| Formula | Space group | Case | Functional | Remark | Electron affinity χ [eV] |
|---|---|---|---|---|---|
| CdSnZnO3 | P21/m | (010) surface, 6.6 Å film | DFT-LDA | - | 4.25 |
| wolframite-type scandium niobate | - | (010) slab, 5.7 Å film | mBEEF | - | 3.86 |
| KBiSSe | R3m | (11-20) surface, 8.3 Å film | DFT (PBEsol) | - | 2.63 |
| BeHg4Te5 | - | (010) thin film, about 9 Å thick (on the ordered crystal's own axes), with Se for the outermost Te | GAM | - | 4.38 |
| Li2O (lithium oxide) | Pnma | (001) slab, 5.8 Å film | DFT (PBEsol) | - | 1.13 |
| RbHS (rubidium hydrosulfide) | Cmcm | (100) slab, 4.9 Å film | MS1 | - | 1.06 |
| CaO2 (calcium peroxide) | Pna21 | (010) slab, 7.2 Å film | N12-SX | - | 1.21 |
| NaAgF2 | R-3m | (100) slab, 13.6 Å film | r2SCAN meta-GGA | - | 3.69 |
| Ag2AsSe3 | Imm2 | (100) slab, 9.1 Å film | HSE06 hybrid DFT | - | 4.53 |
| CdGa4Sb4S | R3m | (11-20) slab, 4.3 Å film | DFT (PBEsol) | - | 3.81 |
| Ba4SbBr5 | C2/m | (110) slab, 14.2 Å film | r2SCAN meta-GGA | - | 2.20 |
| AgZnGaTe3 | Cm | (010) slab, 8.7 Å film | DFT (PBEsol) | - | 3.82 |
| Hg2SiTe4 | I-42m | (101) slab, 16.7 Å film | HISS | - | 3.98 |
| Ga2AlPAs2 | Imm2 | (010) slab, 7.9 Å film | r2SCAN+D3(BJ) | - | 4.06 |
| GaAl4N5 | Immm | (001) surface, 7.2 Å film | HISS | - | 3.09 |
| Sb6STe8 | Cm | two-dimensional crystal, 2 layers | DFT-LDA | doubtful | 4.89 |